First-principles data

With RPBE, we obtain for a single molybdenum adatom on the (111) surface of copper whose outermost layer is 25 at.% molybdenum (remark: not checked against measurements; functionals disagree on its spin; the added element's arrangement is assumed) an adatom migration barrier for hopping in the most favourable direction of 0.848 eV and an Ea for exchange with a surface atom of 0.651 eV.
Calculations on the etch step (*C)2(*CH)CH + F(g) → (*C)2(*CH)C• + HF(g) (F• taking H) on diamond(100)-(2×1) with H on both atoms of every dimer, one each (1.01 nm² cell) with ωB97M-V//r2SCAN+rVV10 (remark: not checked against measurements) yield an E_rxn, isolated reactants to isolated products of -1.22 eV.
Calculations on a Zn atom (bonded to 4 O at 1.95 to 1.98 Å) in a-In–Ga–Zn–O with cation ratio In:Ga:Zn = 1:3:6 (defect-free, quenched sample 5) with LAK on r2SCAN geometries (remark: such values missed their lab check; a learned potential made the glass) yield a ⁶⁷Zn C_Q of 11.0 MHz.
With LC-ωPBE-D3(BJ)/SMD//B3LYP-D4, we obtain for SiGe oxide etching by HF2⁻(aq) (cluster Ge(OH)F2-OSiH3, Ge-O bond broken) (3 further explicit waters, etchant at 1 mol/L, associative path) (remark: this method missed its lab check) a Gibbs free energy change from the separated reactants to the product complex at 25 °C of -40.1 kJ/mol.
Calculations on an O atom (bonded to 2 Ga and 1 Zn at 1.82 to 1.96 Å) in amorphous Ga-Zn oxide (Ga:Zn = 2:1) (defect-free, quenched sample 3) with LAK on r2SCAN geometries (remark: such values missed their lab check; a learned potential made the glass) yield a NQCC C_Q for ¹⁷O of 5.62 MHz.
With r2SCAN+rVV10//rev-vdW-DF2, we obtain for CH2CC* → CH2* + C2* on Al-terminated NiAl(100) (remark: not checked against measurements) a surface reaction energy ΔE, each adsorbate in its own cell of 0.18 eV.
With DFT-HSE06, we obtain for a substitutional Co impurity at the Ti site in rutile TiO2 (charge -2, spin 3/2, about D2h symmetry, nucleus: O with 2 Ti at 1.86 to 1.87 Å and 1 Co at 2.08 Å, 2.08 Å from the atom with the most spin, mean of 4 alike) an oxygen-17 hyperfine interaction tensor eigenvalue closest to zero of -9.78 MHz, a principal component of A(¹⁷O) with the second-largest magnitude of -10.4 MHz, a principal component of A(¹⁷O) with the largest absolute value of -16.8 MHz and a core contribution to the ¹⁷O Fermi contact term of 1.36 MHz.
With r2SCAN + transition-state theory with r2SCAN vibrations, we obtain for the W vacancy on Si-terminated C11b WSi2(112) (top atoms shifted to the lowest form found in the cut's own cell) (remark: this method missed its lab check on pure metals' adatoms; its lowest form is Si vacancy plus W vacancy plus Si adatom; a lower path may exist; may depend on the cell's size; this form of the face wouldn't be stable in equilibrium; may not be converged with the cell's size) a log10 [δ_sD_s (cm³/s)] along [11-1], 100 °C, stoichiometric compound of -86.4, a log10 [δ_sD_s (cm³/s)] along [11-1], 300 °C, stoichiometric compound of -58.8 and a log10 [δ_sD_s (cm³/s)] along [11-1], 400 °C, stoichiometric compound of -51.2.
Calculations on an ordered monolayer of the carboxylic acid C7H6O2 (R-COOH → RCOO* + ½ H2, R = phenyl) on clean niobium (110) surface (3.72 molecules per nm², 2 per cell) with BEEF-vdW on rev-vdW-DF2 geometries (remark: not checked against measurements) yield a surface work function prior to functionalisation of 4.67 eV.
Calculations on a pair made of a substitutional Y impurity at the Hf site and a substitutional Lu impurity at the Hf site in monoclinic HfO2 (charge -1, spin 1/2, about C1 symmetry, nucleus: Hf with 7 O at 2.05 to 2.21 Å, 2.1 Å from the atom with the most spin) with DFT-HSE06 (remark: this charge is never the stable one) yield an integrated spin magnetization in the atom's Voronoi volume of -0.016 electrons, a s contribution to the site's PAW-sphere spin magnetisation of -0.001 electrons, a p-orbital spin population in the atom's PAW sphere of -0.001 electrons and a d-projected spin magnetization within the atom's PAW sphere of -0.017 electrons.
With PBEsol (partly with r2SCAN force constants) + T-matrix and Boltzmann transport, we obtain for an interstitial Ni atom in rutile SnO2 in P42/mnm, #136 (charge +2, 2 unpaired electrons, no free-carrier scattering, 1e20 defects/cm³) (remark: the same calculation in r2SCAN missed its lab check on dopants that give free carriers; the defect's scattering is probably a little low; leaves out scattering by the defect's spin or reorientation) a mean phonon relaxation rate due to defect scattering at 1.5 THz of 2.3 ns⁻¹, a mean phonon relaxation rate due to defect scattering at 2 THz of 9.5 ns⁻¹, a mean phonon relaxation rate due to defect scattering at 3 THz of 75 ns⁻¹, a mean phonon relaxation rate due to defect scattering at 4 THz of 89 ns⁻¹, a mean phonon relaxation rate due to defect scattering at 6 THz of 110 ns⁻¹ and a mean phonon relaxation rate due to defect scattering at 8 THz of 140 ns⁻¹.
Calculations on interstitial Fe in zinc-blende GaAs in F-43m (charge +1, spin 3/2, about C3v symmetry, nucleus: Ga with 4 As at 2.45 to 2.47 Å, 4.75 Å from the atom with the most spin, mean of 3 alike) with r2SCAN on HSE06 geometries (remark: the isotropic part lacks core polarization; in a test radical the isotropic part was over 25% off the all-electron value) yield a Fermi contact term for ⁶⁹Ga of 10.8 MHz and an axial hyperfine coupling constant b of ⁶⁹Ga (with A∥ = a + 2b) of 0.90 MHz.
With DFT-HSE06, we obtain for N on O's site next to N on O's site in hexagonal La2O3 in P-3m1 (charge +3, spin 1/2, on the O site with 4 La at a mean 2.39 Å and the O site with 4 La at a mean 2.39 Å, about Ci symmetry, nucleus: O with 6 La at 2.55 to 2.92 Å, 3.29 Å from the atom with the most spin, mean of 4 alike) an oxygen-17 hyperfine interaction tensor eigenvalue closest to zero of -0.09 MHz, a principal component of A(¹⁷O) with the second-largest magnitude of -0.23 MHz, a principal component of A(¹⁷O) with the largest absolute value of -4.46 MHz and a core contribution to the ¹⁷O Fermi contact term of 1.09 MHz.
With r2SCAN+rVV10, we obtain for a Si atom (bonded to 2 F, and to O of the surface) of intact adsorbed SiF2 on (0001)-oriented crystalline SiO2 (α-quartz) with 9.7 geminal surface hydroxyls per nm² (coverage 0.70 per nm²) a length of the shortest silicon–fluorine bond of 1.64 angstrom, a max. Si-F bond distance of 1.66 angstrom, a Si–O bond length to the surface of 2.04 angstrom and a height relative to the topmost heavy atom of the surface before adsorption of 1.9 angstrom.
Calculations on Nb5/Mo(110) (lowest form found, unreacted with the surface) with DFT-PBEsol (remark: the same calculation in r2SCAN+rVV10 missed its lab check; the program warned about an electronic state) yield an energy released per atom on forming the adsorbed cluster from free gas-phase atoms (positive if exothermic) of 7.43 eV.
With DD-PBE0, we obtain for O-site Cl in amorphous Ga-Zn mixed oxide ([Ga]:[Zn] = 5:1) (at an O site originally bonded to Ga at 1.79 Å, Ga at 1.88 Å, Ga at 1.91 Å) (remark: a learned potential made the glass; not checked against measurements; one site in one model) a Fermi level, counted upwards from the conduction band minimum, at which the ion takes two electrons and parts into a neutral O vacancy and a distant ion (charge +1) of -1.33 eV.
With DFT-r2SCAN, we obtain for a pair made of a substitutional N impurity at the O site and a substitutional Al impurity at the Hf site in ordered Hf0.5Zr0.5O2 in Pc, #7 (polar orthorhombic phase, Hf and Zr in alternate (001) planes, charge +1, at a 3-fold site of O, C1 symmetry, atom: the defect's N, with 1 O, 1 Al and 1 Zr as neighbours) a largest principal self-force constant with all other atoms frozen of 24.0 eV/Å², an on-site force constant along the intermediate principal axis (all other atoms fixed) of 18.6 eV/Å² and an on-site IFC (softest axis, other atoms fixed) of 7.53 eV/Å².
Calculations on Ca diffusing by the vacancy mechanism in MoP (molybdenum phosphide) in P-6m2, #187 (on Mo's site, paired with a vacancy of Mo, rich limits set by the pure elements or spontaneous vacancies, ignoring other compounds) with PBEsol on r2SCAN geometries (remark: the same calculation in r2SCAN missed its lab check; a structure wasn't relaxed in its final electronic state; diffusion in real samples may be far faster) yield an Ea for diffusion, equilibrium cv, Mo-rich of 6.27 eV and an Ea for diffusion, equilibrium cv, P-rich of 4.75 eV.
Calculations on an O atom (bonded to 4 Hf at 2.10 to 2.33 Å; 2.4 Å from the defect's centre; 4.1 Å into the monoclinic HfO2(010) from the electrode's outer plane) at H on O's site (1.8 Å into the monoclinic HfO2(010) from the electrode's outer plane) in a stack of Mo(110)-electrode/monoclinic HfO2(010)/Mo(110)-electrode structure with DFT-r2SCAN (remark: one small model of the interface; atoms move off their sites) yield a Bader atomic charge QB(O) in the electronic ground state of -1.37 e and a number of electrons gained by the core-ionized atom in bands within ~1 eV of EF of 0.00.
With ωB97X-V, we obtain for the reactant complex of the gas-phase protolysis Ni(tmeda)Cl2 + HN(CH3)2 → Ni(N(CH3)2)(tmeda)Cl + HCl (triplet; tmeda: tetramethylethylenediamine) a Hirshfeld fragment charge (first reactant) of -0.16 e and a Nα − Nβ on the first reactant fragment of 1.93.
Calculations on O trapped at a vacancy of V in VSi2 in P6222 (O next to 3 Si, including the vacancy's formation, O taken from O2 gas, removed V referred to the pure element) with DFT-r2SCAN (remark: not checked against measurements) yield an E_sol (no ZPE) of 1.65 eV and a dissolution energy including zero-point vibrational energy of 1.68 eV.
Calculations on a pair made of a substitutional Ti impurity at the Si site and a Si antisite on the N site in beta-Si3N4 in P63/m, #176 (charge +1, on the N site with 3 Si at 1.73 Å, atom: Si with 1 N at 2.02 Å, 2 Si at 2.21 Å and 1 Ti at 2.43 Å, part of the defect) with PBEsol ΔSCF on r2SCAN geometries (remark: such values missed their lab check; the frozen core may make Si's shifts 10 to 20% too large) yield a Si 2p core-electron binding energy shift (ΔCEBE) relative to the pristine lattice of -2.12 eV.
With r2SCAN with HSE06 band edges, we obtain for a substitutional P impurity at the O site in ZnInGaO4 (zinc indium gallium oxide) in R3m, #160 (on the 3a site with 3 Ga neighbours at a mean 1.91 Å, with the pure elements as reservoirs) (remark: a lower state may be missing; an unsure finite-size correction; not checked against measurements) a defect formation energy at mid-gap of 2.19 eV and a most stable charge state with the Fermi level at midgap of 5 e.
With optB88-vdW on rescaled r2SCAN+rVV10 geometries, we obtain for cleavage along the (10-10) plane of ZrS2 (zirconium sulfide) in P-3m1, #164 (1T polytype, cut between atomic planes 1.06 Å apart, with S outermost on both sides) (remark: not checked against measurements) a relaxed cleavage energy (sum over both faces, 1×1 cell) of 1.538 J/m², a rigid W_sep (both faces together, unrelaxed) of 2.03 J/m² and a peak traction for rigid separation, estimated at the r2SCAN+rVV10 peak opening of 13.6 GPa.